PBEsol on r²SCAN+rVV10 geometries gives a shorted capacitor of wurtzite AlN (0001) between Ta(111) electrodes (8 cation planes thick, bcc Ta strained to fit the film, abrupt single-domain model) (remark: the same calculation in r2SCAN+rVV10 missed its lab check; an electrode reconstructed; includes any change in the interface's bonding) a change in the electron barrier on polarization switching (pointing away from the electrode minus toward it) of -0.06 eV. r²SCAN+rVV10 gives the reaction Si-C + HCl → Si-Cl + H-C of one molecule with one Si-C bond in Si32C16O48H32 supercell representing OSG (SiCOH) with one CH2 bridge per three oxygen bridges (lowest of all such bonds tested) (remark: barely checked against measurements; the glass is a bond-switching model; probably about 0.2 eV too low, to judge by coupled cluster on molecules) a transition-state energy (relative to the free gas and the empty glass) of 1.07 eV.